Calculated properties

Formula; Symmetry; System; Theory; Remark; WF [eV]; expt.
NiSnAs2; R3m, No. 160; (11-20) surface plane, 8.0 Å slab; GGA-PBE; -; 4.3; -
YNbSe4; P2/m, No. 10; nanosheet, 1L; PBE+D3(BJ); -; 5.7; -
monteponite (CdO); -; (001) surface plane, 11.8 Å slab; PBE+D3(BJ); doubtful; 4.9; -
NiTeSe; P3m1, No. 156; (11-20) surface plane, 5.6 Å slab; revPBE; -; 4.6; -
TaWGe2Si2; C2/m, No. 12; (100) surface plane, 16.4 Å slab; GGA-PBE; -; 4.3; -
NbWO4; Cm, No. 8; nanosheet, 1L; PBE+D3(BJ); -; 7.2; -
Ta2Se; P4/nmm, No. 129; (100) surface plane, 8.4 Å slab; LDA+SOC; -; 4.4; -
HfSnS2Te2; -; nanosheet; GGA-PBE; doubtful; 5.6; -
W3GeSi5; Fmm2, No. 42; (010) surface plane, 20.7 Å slab; r2SCAN+rVV10; -; 4.3; -
ordered Zr0.5Ti0.5Te1.5Se0.5; -; nanosheet; r2SCAN+SOC; -; 5.0; -
HfSnS2Se2; -; substitutional Cl impurity at the S site (Cl_S) in a sheet, 12.5% Cl doping; DFT-LDA; doubtful; 5.8; -
Sn3SSe3Te2; -; substitutional As impurity at the Se site (As_Se) (site 3 of 3) in a sheet, 11.1% As doping; PBEsol+D3(BJ); doubtful: the k-mesh, or the interpolation on it, may be too coarse; 5.5; -
body-centered tetragonal In; -; (001) surface plane, 4.6 Å slab; PW91; -; 3.9; In (tetragonal, In type, I4/mmm): work function 4.08 eV
rock-salt ScP; -; (110) surface plane, 7.4 Å slab; GGA-PBEsol; -; 4.2; -
Na2Zn; I4/mcm; (101) surface, 11.2 Å film; r²SCAN; -; 2.7; -
Li2AgAl; F-43m, No. 216; (110) surface plane, 8.8 Å slab; PBE+D4; -; 3.9; -